1. SiSn in I213: DFT-r2SCAN (remark: doubtful) electron-phonon mass enhancement parameter λ 0.924, mean free path of electrons at 300 K 2.147 nm
2. Ag3PdCu2Sn2 in Amm2: DFT-r2SCAN DOS near E_F (about ±0.2 eV) 0.322 states/eV per atom
3. CrMn₂Ni in Fm3̄m, +3.6% biaxial strain parallel to (001): DFT-PBEsol (remark: doubtful) wavenumber of the lowest-lying optical phonon at the Brillouin zone centre (negative if imaginary) 201.7 1/cm
4. SnPt₃O₈ in C2/m: DFT-HSE06 (remark: doubtful: it includes the strain energy of another functional's geometry) mixing energy relative to PtO₂ and SnO₂ in the Pnnm structure 8.347 meV atom⁻¹
5. Y₂CuAl₃ in Cm: DFT-HSE06 ΔE_f -0.5 eV/atom
6. Hf₃Pt₃Ge₂C in I4̄m2, lattice parameters set to Ti₃Pt₃Ge₂C values: PET-OMAD-S (machine-learned potential) (remark: without LO-TO splitting) highest optical phonon frequency at Γ 313 1/cm
7. Hg₄SnSe₃Te₂ in R3m: DFT-r2SCAN (remark: doubtful) DOS near E_F (about ±0.2 eV) 0.312 states/eV per atom
8. Mg₄ZnS₂SeTe₂ in Cm: PBEsol+D3(BJ) V/N 26 A^3/atom